Computed values

Crystal & Symmetry & System & Theory & Remark & Result & expt. \\
\hline
AgPtF$_{6}$ & R$\bar{3}$, no. 148 & initially R$\bar{3}$ & OFR2 & - & calculated band-gap energy 0.00 eV & - \\
ordered Cd$_{0.6}$Zn$_{0.4}$S & I$\bar{4}$m2, no. 119 & - & PBEsol & - & median of the optical transition energies 5.743 eV & - \\
Bi2Se3 & C2/m & at 2 GPa & r2SCAN+D3(BJ) & - & calculated band-gap energy 0.42 eV & Bi2Se3 (phase not stated) at ambient pressure: band gap 0.3 eV (bulk, approximate) \\
Mn2NbS4 & C2/m & on the lattice of Mn2VS4 & r2SCAN & - & density of states within about 0.2 eV of the Fermi energy 0.268 states/eV per atom; spin polarization near the Fermi level 27.15 %; largest local magnetic moment (spin contribution) 4.159 μ_B & - \\
SnMn$_{3}$ & Pm$\bar{3}$n, no. 223 & - & PBEsol+DMFT & not the ground state & largest paramagnetic-state d-shell local moment at long times 3.506 μ_B; highest instantaneous on-site magnetic moment of the d electrons 3.655 μ_B & - \\
LaPdZn & Pnma & +2% uniaxial strain along [001] & HSE12s & - & average volume per atom 22.2 Å³/atom & - \\
Sb$_{4}$Se$_{2}$S$_{3}$ & C2/c, no. 15 & - & rev-vdW-DF2 & - & photon energy at which the absorption coefficient reaches 10 μm⁻¹ 1.272 eV; reflectivity at 589 nm 42.85 %; index of refraction n for 589 nm light 3.806; index of refraction n for 193 nm light 1.315; extinction coefficient κ (λ = 193 nm) 1.642 & - \\
GeSi$_{2}$O$_{6}$ & C222, no. 21 & under biaxial strain of +1.6% in the (001) plane & PET-OMAD-S (machine-learned potential) & - & average volume per atom 14.8 Å³/atom & - \\